Computed values

Crystal & Space group & Case & Method & Remark & WF [eV] \\
\hline
In$_{2}$PAs (110) surface & P4/mmm, #123 & 13.9 Å thin film & mBEEF & - & 4.86 \\
BaZn$_{2}$Si$_{2}$ (100) surface & I4/mmm, #139 & 6.7 Å thin film & BEEF-vdW & - & 3.78 \\
AuGaTe$_{3}$ (010) surface & P-1, #2 & 12.8 Å thin film & LDA & doubtful & 4.82 \\
La5FeAg2 & Pbam & (010) surface, 18.3 Å film & GGA-PBEsol & - & 3.07 \\
TiTaW$_{2}$ (010) surface & Imm2, #44 & 6.8 Å thin film & WC & - & 4.77 \\
AgCu$_{3}$In (001) surface & P-1, #2 & 18.2 Å thin film & HSEsol & - & 4.40 \\
Mg4IrCu2 & - & (0001) film, about 14 Å thick (on the ordered crystal's own axes), with Al for the outermost Mg & optB88-vdW & - & 4.46 \\
MgNiSn$_{2}$ (100) surface & Cmmm, #65 & 4.6 Å thin film & r²SCAN+rVV10 & - & 4.22 \\